Computed values

| Compound | System | Method | Remark | Result |
|---|---|---|---|---|
| reaction Rh(hfac)(CO)2* → Rh(CF3C(O)CC(CF3)O)(CO)2* + H* on Rh(111) precovered with 0.6 hfac per nm² | 1.57 nm² cell, hfac: hexafluoroacetylacetonate | rev-vdW-DF2 | - | C–H distance in the transition state, breaking bond 1.57 angstrom; rigid-slab imaginary frequency at the first-order saddle point, given as a positive number 864 cm-1; transition-state net Bader charge of the adsorbate -0.83 e; zero-point energy correction to the forward activation energy -0.17 eV |
| reaction MoCp(CO)2(NO)* → Mo(cyclo[CCHCHCHCH])(CO)2(NO)* + H* on Mo(110) precovered with 11.4 O per nm² | supercell area of 1.75 nm² | rev-vdW-DF2 | the layer has a lower arrangement that the search missed; the layer rearranges into a higher form than its reference, and a lower one may exist | C–H distance in the transition state, breaking bond 1.43 angstrom; rigid-slab imaginary frequency at the first-order saddle point, given as a positive number 1025 cm-1; transition-state net Bader charge of the adsorbate -1.06 e; zero-point energy correction to the forward activation energy -0.15 eV |
| elementary step cyclo[CH2CH2CH2CHCHCH]* → 1,3-CHD* + H* over Pt(111) | chd: 1,3-cyclohexadiene | rev-vdW-DF2 | - | C–H distance in the transition state, breaking bond 1.50 angstrom; rigid-slab imaginary frequency at the first-order saddle point, given as a positive number 769 cm-1; transition-state net Bader charge of the adsorbate 0.28 e; zero-point energy correction to the forward activation energy -0.14 eV |
| the reaction Ir(C2H4)2(acac)* + O* → Ir(CH3C(O)CC(CH3)O)(C2H4)2* + OH* on Ir(111) precovered with 7.4 O per nm² | 1.61 nm² cell, acac: acetylacetonate | rev-vdW-DF2 | - | C–H distance in the transition state, breaking bond 1.43 angstrom; d(H–O) at the transition state for the incipient bond 1.16 angstrom; rigid-slab imaginary frequency at the first-order saddle point, given as a positive number 1077 cm-1; transition-state net Bader charge of the adsorbate -0.34 e; zero-point energy correction to the forward activation energy -0.17 eV |
| reaction Cu(hfac)(cod)* → Cu(cyclo[CCH2CH2CHCHCH2CH2CH])(hfac)* + H* on Al-terminated θ-CuAl2(001) precovered with 15.9 Al per nm² | 1.83 nm² cell, cod: 1,5-cyclooctadiene, hfac: hexafluoroacetylacetonate | rev-vdW-DF2 | the surface itself rearranges | C–H distance in the transition state, breaking bond 1.46 angstrom; rigid-slab imaginary frequency at the first-order saddle point, given as a positive number 911 cm-1; zero-point energy correction to the forward activation energy -0.22 eV |
| reaction Sc(MeCp)3* → Sc(cyclo[C(CH2)CHCHCHCH])(MeCp)2* + H* on Sc/Si-terminated ScSi(010) (axes c < a < b) | - | rev-vdW-DF2 | - | C–H distance in the transition state, breaking bond 1.64 angstrom; rigid-slab imaginary frequency at the first-order saddle point, given as a positive number 1077 cm-1; transition-state net Bader charge of the adsorbate -1.28 e; zero-point energy correction to the forward activation energy -0.18 eV |
| CH3CH(CH3)OH* → CH3CH(CH2)OH* + H* on Ru(0001) precovered with 1.3 dmpd nm⁻² | 1.59 nm² cell, dmpd: 2,4-dimethylpentadienyl | rev-vdW-DF2 | - | C–H distance in the transition state, breaking bond 1.53 angstrom; rigid-slab imaginary frequency at the first-order saddle point, given as a positive number 1001 cm-1; transition-state net Bader charge of the adsorbate -0.20 e; zero-point energy correction to the forward activation energy -0.17 eV |
| loss of one H atom from adsorbed CH3CH(CH3)CH(CH3)CH3 to the Al/Ru-terminated RuAl(110) surface, leaving CH3CH(CH3)C(CH3)CH3* and H* | - | rev-vdW-DF2 | - | C–H distance in the transition state, breaking bond 1.65 angstrom; rigid-slab imaginary frequency at the first-order saddle point, given as a positive number 902 cm-1; transition-state net Bader charge of the adsorbate -0.21 e; zero-point energy correction to the forward activation energy -0.15 eV |
| reaction CH* → C* + H* on Al-terminated Al3Ti(110) precovered with 10.7 C per nm² | supercell area of 1.4 nm² | rev-vdW-DF2 | the layer has a lower arrangement that the search missed; the surface itself rearranges; counts from the reactant's rearranged layer; may include a further rebuilding of the surface | C–H distance in the transition state, breaking bond 1.72 angstrom; rigid-slab imaginary frequency at the first-order saddle point, given as a positive number 1153 cm-1; zero-point energy correction to the forward activation energy -0.12 eV |